DFT results

| crystal | space group | case | method | remark | result |
|---|---|---|---|---|---|
| CuGa₃P₂S₂ | P4̄m2, No. 115 | - | r2SCAN | - | magnetic moment 0.00 μB/atom |
| HfSn2O6 | Pmma | - | r2SCAN | - | formation energy -2.50 eV/atom |
| CaCo2Si2 | I4/mmm | - | r²SCAN, from the Fermi surface | - | mean plasma frequency 4.15 eV |
| Cs₂SnTe₃ | C2/m, No. 12 | - | r2SCAN | - | formation energy -0.89 eV/atom |
| Be11Al2Si11P24 | C2 | (100) surface | r2SCAN | - | surface energy 1.16 J/m2 |
| Cs11La13N2Se18S5 | Pm | - | HSE06 | - | calculated band gap 2.16 eV |
| CaPbTe₂(103) | I4₁/amd, No. 141 | - | r²SCAN+rVV10 | - | surface energy 0.52 J/m2 |
| Pd5Au4Al | Cmmm | (100) surface | PBEsol | - | work function 5.20 eV |
| Sc₂Fe₃Co(0001) | P6₃/mmc, No. 194 | - | r2SCAN | - | work function 3.01 eV |
| La4GeS2 | Cmcm | (011) surface | r2SCAN | - | surface energy 0.79 J/m2 |
| YGaTe | P4/nmm | - | r²SCAN+rVV10 | - | formation energy -0.97 eV/atom |
| KGeTaO₅ | Pnna, No. 52 | - | r2SCAN | - | magnetic moment 0.00 μB/atom |
| Li₃Mg₅Ti₁₄Si₂O₃₂ | P1, No. 1 | - | r²SCAN+U | - | volume 10.8 Å³/atom |
| Mg₂SeS | R3̄m, No. 166 | - | r²SCAN+rVV10 | - | magnetic moment 0.00 μB/atom |
| aluminium orthoborate(110) | C2/c, No. 15 | - | band alignment in G0W0 (on r²SCAN's bands) | - | ionisation energy by G0W0 9.44 eV; electron affinity by G0W0 -0.78 eV |
| LiWIn₂₆P₂₆(110) | F4̄3m, No. 216 | - | r2SCAN | - | surface energy 0.70 J/m2 |
| SrCaBiTaO₆ | P2₁, No. 4 | - | r2SCAN | - | formation energy -2.80 eV/atom |
| La₂Au₃Al | Pmm2, No. 25 | - | r2SCAN | - | bulk modulus 80 GPa |
| CsMo₃₀Sb₁₂P₂₄ | Pm, No. 6 | - | r²SCAN+rVV10 | - | volume 19.1 Å³/atom |
| KTlCS₃(001) | Cc, No. 9 | - | r²SCAN+rVV10 | - | surface energy 0.33 J/m2 |
| KSc₁₂S₁₆ | R3̄m, No. 166 | - | r²SCAN+rVV10 | - | volume 22.1 Å³/atom |
| Hf₃GaN | Cmcm, No. 63 | - | r2SCAN | - | volume 16.3 Å³/atom |
| Sc₂Ti₁₁Mo₈Pt₃B₂₄ | Pmmm, No. 47 | - | r2SCAN | - | shear modulus 175 GPa; Young's modulus 425 GPa |
| RbYSe₂ | R3̄m, No. 166 | - | HSE06 | - | calculated least direct gap 3.63 eV; calculated band gap with spin-orbit coupling 2.66 eV |
| CaMgSnTe3 | P3m1 | - | r²SCAN+rVV10 | - | volume 30.1 Å³/atom |
| KSrCaYTe₄ | P2/m, No. 10 | - | r²SCAN+rVV10 | - | volume 34.8 Å³/atom |
| BeSiN2 | Pbam | - | HSE06 with spin-orbit coupling where it matters, at 300 K | - | density-of-states mass of the electrons in HSE06 0.79 mₑ |
| Li₂ZnSiS₄(032) | Pc, No. 7 | - | r2SCAN | perhaps lowered by a distortion | surface energy 0.45 J/m2 |
| Ba₂Pt₂ZnIn | P4̄m2, No. 115 | - | r2SCAN | - | volume 26.7 Å³/atom |
| zinc-blende ZnS | F-43m | - | the study of doping limits (r²SCAN, against HSE06's band edges) | - | n-type doping limit below the conduction-band bottom 0.12 eV; p-type doping limit above the valence-band top -0.36 eV |
| CuAu₄Sb₄P₈F₄₇ | P1, No. 1 | - | HSE06+D3 | - | formation energy -2.23 eV/atom |
| TaW2Pd | P4/nmm | compare: mixture | PBEsol | - | volume in PBEsol 15.83 Å³ per atom; formation energy in PBEsol -0.200 eV per atom |